Calculations on NH4Sm(C2O4)(SO4)·H2O in P21/c with r2SCAN+rVV10 yield a formation enthalpy of -1.51 eV/atom.
With r2SCAN+rVV10, we obtain for La6Co2Ir in P-31m a formation enthalpy of -0.13 eV/atom.
With r²SCAN, we obtain for La2PdZn in P21/m a formation enthalpy of -0.56 eV/atom.
With r²SCAN, we obtain for V2PdC in R-3m a formation enthalpy of -0.48 eV/atom.
Calculations on BaAl2TiO6 in C2/c with r²SCAN yield a formation enthalpy of -3.25 eV/atom.
With r2SCAN+rVV10, we obtain for Pu3SeBr7 in P3m1 a formation enthalpy of -1.86 eV/atom.
Calculations on BaCuSb in P63/mmc with r2SCAN+rVV10 yield a formation enthalpy of -0.84 eV/atom.
Calculations on Y5MgAu4 in P4/mmm with r²SCAN yield a formation enthalpy of -0.76 eV/atom.
Calculations on LaCr2C2 in I4/mmm with r²SCAN yield a formation enthalpy of -0.12 eV/atom.
With r²SCAN, we obtain for LuAg2ScO4 in P-3m1 a formation enthalpy of -2.47 eV/atom.
Calculations on Ba8AgAu2N in Cmmm with r²SCAN yield a formation enthalpy of -0.42 eV/atom.
Calculations on HfTaNi4 in Imma with r²SCAN yield a formation enthalpy of -0.36 eV/atom.
With r²SCAN, we obtain for Sc4CoZn3 in P4/mmm a formation enthalpy of -0.39 eV/atom.
Calculations on Li3AlMo2O6(AsO4)2 in P-1 with r²SCAN yield a formation enthalpy of -2.10 eV/atom.
Calculations on Na5TaS4Br2 in Amm2 with r2SCAN+rVV10 yield a formation enthalpy of -1.45 eV/atom.
With r2SCAN+rVV10, we obtain for K3P2 in C2/c a formation enthalpy of -0.47 eV/atom.
Calculations on Li6SnI8 in Fm-3m with r2SCAN+rVV10 yield a formation enthalpy of -1.19 eV/atom.
Calculations on CsCdVCl6 in C2 with r2SCAN+U+rVV10 yield a formation enthalpy of -1.63 eV/atom.
Calculations on CsBr2F11 in I4/mcm with r²SCAN yield a formation enthalpy of -1.32 eV/atom.
With r²SCAN, we obtain for Sc6Ir5Pt in Cmmm a formation enthalpy of -1.14 eV/atom.
Calculations on NdSe2 in P21/c with r2SCAN+rVV10 yield a formation enthalpy of -1.92 eV/atom.
With r²SCAN, we obtain for AuAs2 in Pa-3 a formation enthalpy of 0.00 eV/atom.
Calculations on Yb2CuGe6 in Amm2 with r²SCAN yield a formation enthalpy of -0.36 eV/atom.
Calculations on AsN2Se2 in C2/m with r2SCAN+rVV10 yield a formation enthalpy of 0.00 eV/atom.
With r²SCAN, we obtain for Ca2AgAl4Si3 in P-4m2 a formation enthalpy of -0.23 eV/atom.
With r²SCAN, we obtain for SrZnSn2 in P21/m a formation enthalpy of -0.46 eV/atom.
With r²SCAN, we obtain for Ca2TiO(PO4)2 in Cc a formation enthalpy of -3.06 eV/atom.
Calculations on Ba2Mg3In4Al in P-4m2 with r²SCAN yield a formation enthalpy of -0.38 eV/atom.
With r²SCAN, we obtain for Ag3SiS4 in I-42m a formation enthalpy of -0.36 eV/atom.
With r2SCAN+rVV10, we obtain for CaInTe2 in P4/mmm a formation enthalpy of -1.12 eV/atom.
Calculations on Ta3Se2S4 in P3m1 with r2SCAN+rVV10 yield a formation enthalpy of -1.10 eV/atom.
Calculations on SrPd5Ag7 in Imm2 with r²SCAN yield a formation enthalpy of -0.19 eV/atom.